Simulation summary

formula; symmetry; method; remark; net moment [μB/atom]
PbPoF6; R-3; r2SCAN+rVV10; -; 0.00
Ca2AuBi; Fm-3m; PBE; -; 0.00
Rb2BaCeO4; C2/m; r2SCAN; -; 0.00
MgGeO2F2; Cmmm; r2SCAN; -; 0.00
Cd2SiTe4; I-4; r2SCAN+rVV10; -; 0.00
CsTiOF3; P31m; r2SCAN; -; 0.00
YCo2Al2C; P4/mmm; r2SCAN; the magnetic order is undecided; 0.29
LaB2C4; Cmmm; r2SCAN; -; 0.00